Be2Al2Se5 [C2] / r²SCAN+rVV10 / net moment: 0.00 μB per atom
CaCu5-type ThNi5 / DFT (r2SCAN) / net moment: 0.23 μB per atom
KYMgCl6 [P312] / r²SCANh / net moment: 0.00 μB per atom
AcGeN [P21/c] / r²SCAN+rVV10 / net moment: 0.00 μB per atom
barium sulfide [P63/mmc] / DFT (r2SCAN) / net moment: 0.00 μB per atom
Ta5PtB4 [Pmmn] / DFT (PBE) / net moment: 0.00 μB per atom
Rb2Li3I5 [C2/m] / r²SCAN+rVV10 / net moment: 0.00 μB per atom
CdZnCl4 [P2/m] / r²SCAN+rVV10 / net moment: 0.00 μB per atom